At the r²SCAN+rVV10 level, phosphorus (P) [Pmna, orthorhombic] shows a P 3p PDOS at E_F (states/eV/P atom) of 0.007. At the r2SCAN level, Rh2IrZn intermetallic [P4/mmm, tetragonal] shows an electronic density of states N(E_F) with SO coupling of 0.94 per eV per atom and a cohesive energy per atom with spin-orbit coupling (SOC) of 4.79 eV/atom.